{"formula": "monoclinic CaTa₂O₆ (calcium metatantalate)", "sg": "C2/m, #12", "case": "CB electrons", "xc": "HSE06 + spin-orbit coupling", "max. power factor/τ (T = 300 K) [×10¹⁰ W/(m K² s)]": 14, "max. power factor/τ (T = 600 K) [×10¹⁰ W/(m K² s)]": 37, "max. power factor/τ (T = 900 K) [×10¹⁰ W/(m K² s)]": 46}
{"formula": "Rb2PtAs2", "sg": "Cmcm", "xc": "r2SCAN+rVV10", "r.m.s. amplitude of vibration of rubidium parallel to the a axis at 298 K [Å]": 0.160, "rms displacement of Rb along the b axis at 298 K [Å]": 0.160, "298 K rms displacement ⟨u_c²⟩^(1/2) of rubidium atoms [Å]": 0.159, "r.m.s. amplitude of vibration of platinum parallel to the a axis at 298 K [Å]": 0.185, "rms displacement of Pt along the b axis at 298 K [Å]": 0.117, "298 K rms displacement ⟨u_c²⟩^(1/2) of platinum atoms [Å]": 0.114}
{"formula": "monoclinic Sc₂GeTe₄", "sg": "C2/m, #12", "case": "CB electrons", "xc": "HSE06 + spin-orbit coupling", "S (600 K, doping 1e+18 cm⁻³) [uV/K]": -588, "S (600 K, doping 1e+19 cm⁻³) [uV/K]": -401, "S (600 K, doping 1e+20 cm⁻³) [uV/K]": -216, "S (600 K, doping 1e+21 cm⁻³) [uV/K]": -64}
{"formula": "chalcopyrite magnesium silicon arsenide", "xc": "DFT (r2SCAN)", "elastic stiffness C11 [GPa]": 106, "elastic stiffness C12 [GPa]": 45.6, "elastic stiffness C13 [GPa]": 54.3, "elastic stiffness C33 [GPa]": 76.6, "elastic stiffness C44 [GPa]": 47.5, "elastic stiffness C66 [GPa]": 37.0}
{"formula": "triclinic BaBiO(AsO₄)", "sg": "P1̄, #2", "xc": "DFT (r2SCAN)", "phonon cut-off frequency ν_max [cm⁻¹]": 871, "highest longitudinal-optic mode frequency at the Brillouin zone centre [cm⁻¹]": 871, "DOS-weighted average phonon frequency ω_av [cm⁻¹]": 324, "first-moment Debye temperature [K]": 621, "largest gap in the phonon spectrum [cm⁻¹]": 138, "zero-point vibrational energy (ZPVE) [meV atom⁻¹]": 60.2}
{"formula": "wurtzite beryllium selenide", "case": "hole carriers", "xc": "r2SCAN + spin-orbit coupling", "S (300 K, doping 1e+18 cm⁻³) [uV/K]": 432, "S (300 K, doping 1e+19 cm⁻³) [uV/K]": 244, "S (300 K, doping 1e+20 cm⁻³) [uV/K]": 112, "S (300 K, doping 1e+21 cm⁻³) [uV/K]": 34}
{"formula": "tetragonal PrMn₂Si₂", "sg": "I4/mmm, #139", "xc": "DFT (r2SCAN)", "Δa/a_0 in percent at a ΔV/V_0 of 1%": 0.32, "percent change in lattice parameter c per 1% change in volume": 0.36}
{"formula": "monoclinic BaSi(PO₄)₂", "sg": "C2/m, #12", "case": "at 300 K", "xc": "DFT (r2SCAN)", "κ_ph ∥ a [W/m·K]": 4.7, "LTC along the b-axis [W/m·K]": 8.0, "lattice part of the thermal conductivity along c [W/m·K]": 3.0}